Calculated properties

Task: estimate the DFT (r2SCAN) result for a Ga atom (bonded to 4 O; 3.55 Å from the defect) at interstitial H (charge -1; as H on metal; nearest metals Zn at 1.7 Å, In at 1.9 Å, Zn at 2.4 Å, In at 3.1 Å and Ga at 3.5 Å) in InGaZnO4 with an amorphous structure (remark: such values missed their lab check; a learned potential made the glass; usually not the lowest form at this charge).
Answer: NQCC C_Q for Ga-71 -13.2 MHz and η (EFG) 0.46

Q: What does LAK on r2SCAN geometries give for a Ga atom (bonded to 4 O at 1.82 to 1.89 Å) in amorphous In-Ga-Zn oxide (In:Ga:Zn = 1:3:2) (defect-free, quenched sample 5) (remark: such values missed their lab check; a learned potential made the glass)?
A: The NQCC C_Q for Ga-71 is -13.4 MHz.